Calculated properties

| Crystal | Symmetry | System | Theory | Remark | Result |
|---|---|---|---|---|---|
| rock-salt lead monoselenide | - | Pb-site Ir (Ir_{Pb}) | r2SCAN+rVV10 with HSE06 band edges | this method missed its lab check | highest stable charge q 1 e; lower end of the stable charge-state range 0.00 e |
| zinc-blende ZnS | F-43m | interstitial As | DD-RSH-CAM | a lower state may be missing; a further charge may be stable; the guest may have taken a host atom's site; this method missed its lab check | highest stable charge q 3 e |
| alpha-quartz germanium(IV) oxide | - | Ar interstitial defect (Ar_{i}) | HSE06 | the carriers may be the host's own; a lower state may be missing; the guest may have taken a host atom's site; this method missed its lab check | highest stable charge q 2 e |
| α-niobium(IV) oxide | No. 88 | H interstitial defect (H_{i}) | HSE06 | a lower state may be missing; a further charge may be stable; not checked against measurements | highest stable charge q 1 e; lower end of the stable charge-state range 0.00 e |
| IGZO (ZnInGaO4) | No. 160 | Ga-site Cr (Cr_{Ga}) | DD-RSH-CAM | this method missed its lab check | highest stable charge q 2 e |
| silicon carbodiimide nitride (Si2CN4) | No. 41 | Si-site Rh (Rh_{Si}) | DD-RSH-CAM | the carriers may be the host's own; a charge may not be stable; a further charge may be stable | highest stable charge q 3 e |
| Ge4Se3S | No. 2 | Ge-site Cr (Cr_{Ge}), ordered alloy, Wyckoff position 2i with 1 S and 2 Se neighbors at an average distance of 2.53 Å | HSE06 | this method missed its lab check | highest stable charge q 0.00 e; lower end of the stable charge-state range -1 e |
| orthorhombic diantimony triselenide | No. 62 | Se-site B (B_{Se}), Wyckoff 4c, CN = 5 (Sb), d_avg = 3.00 Å | HSE06 | a lower state may be missing; a further charge may be stable | highest stable charge q 5 e |